Computed values

LuScS$_2$Br$_2$ in Pmm2, ultrathin sheet, layer number N = 1 | HISS | electron effective mass m* 1.15 m_0
LiAgAl2S4 in I-42m, neutral S vacancy, 40-atom cell, from the pure elements | PBEsol+D3(BJ) (remark: doubtful: it includes the strain energy of another functional's geometry) | formation energy E$_f$ 3.59 eV